When a neutral Se-on-B antisite defect (Se_B) in tetragonal BPSe₄ [#82] (30-atom cell) is calculated with r²SCAN (remark: doubtful), the total magnetization of the cell is 0.999 Bohr magnetons and the largest local magnetic moment (spin contribution) is 0.243 Bohr magnetons.
We ran r2SCAN+D3(BJ)-ATM on a Ru dopant on an Al site (Ru_Al) in rhombohedral lanthanum aluminum oxide (1 in 8) (remark: doubtful: the run may have ended in a false, metastable or unconverged electronic or spin state) and found that its largest local magnetic moment (spin contribution) is 0.648 Bohr magnetons.
As measured, Zn2GeO4 (R-3) has a refractive index of 1.769 (hexagonal, at 589 nm, in the basal plane). When rhombohedral Zn₂GeO₄ (zinc orthogermanate) [#148] is calculated with GGA-PBEsol, the ε_∞ (isotropic average) is 3.651, the long-wavelength refractive index n_∞ averaged over polarisation directions is 1.911 and the double refraction (n_e − n_o) is 0.036.
When W substituting for Si in Si [Ia-3] (1 in 64) is calculated with GGA-PBEsol, the ΔE_sub is 2.42 eV.
We ran HSE on a neutral B interstitial in YbNi2Ge2 [I4/mmm] (25-atom cell, from the pure elements) (remark: doubtful: it includes the strain energy of another functional's geometry) and found that its formation energy E_f is 1.36 eV.
We ran MACE-MPA-0 (machine-learned potential) on monoclinic ZnAuAg₃ [#8] and found that its Debye temperature from elastic wave velocities is 171.6 K.
We ran GGA-PBEsol on a Ni dopant on a Cu site (Ni_Cu) in L12 Cu₃Zn (1 in 24) and found that its DOS near E_F (about ±0.4 eV) is 0.302 states/eV per atom.
When a neutral missing La atom (V_La) in cubic La₆Ga₂NO [#225] (30-atom cell, from the pure elements) is calculated with PET-MAD-S 1.6 (machine-learned potential), the formation energy E_f is 0.23 eV.
When the (001) facet of orthorhombic CrPdAs [#62] (15.1 Å film) is calculated with r²SCAN (remark: doubtful: it includes the strain energy of another functional's geometry), the specific surface energy is 1.19 J/m^2.
We ran HSE on a neutral missing Ag atom (V_Ag) (site 1 of 4) in tetragonal Ag₉Al₂Sn [#123] (24-atom cell) and found that its DOS near E_F (about ±0.4 eV) is 0.283 states/eV per atom.
When a two-dimensional structure of ordered Zr₀.₇₅Ti₀.₂₅S₂ is calculated with rev-vdW-DF2, the computed largest gap near E_F is 0.742 eV and the computed ε(lowest unoccupied) − ε(highest occupied) is 0.742 eV.
When the (100) facet of orthorhombic Au₂Ag₃Cu₂ [#65] (10.2 Å film) is calculated with r²SCAN, the average nearest-neighbor distance is 2.621 Å, the vertical distance between the film's topmost and bottommost nuclei is 8.297 Å and the closest atom–atom distance is 2.423 Å.
When Zn substituting for Al in TiRhCuAl [F-43m] (1 in 8) is calculated with HSE (remark: doubtful: it includes the strain energy of another functional's geometry), the ΔE_sub is 1.04 eV.
We ran HSE on Na substituting for Mg in Mg3N2 [Ia-3] (1 in 24) (remark: doubtful: it includes the strain energy of another functional's geometry) and found that its ΔE_sub is 3.72 eV.
When RhAl2 [P-62m] is calculated with r²SCAN, the a-axis length is 7.110 Å and the cell parameter along the c axis is 2.931 Å.
We ran r2SCAN+D3(BJ)-ATM on the (11-20) facet of trigonal SrTa₂O₆ (strontium metatantalate) [#162] (7.9 Å film) and found that its conduction band minimum below the vacuum level is 3.12 eV.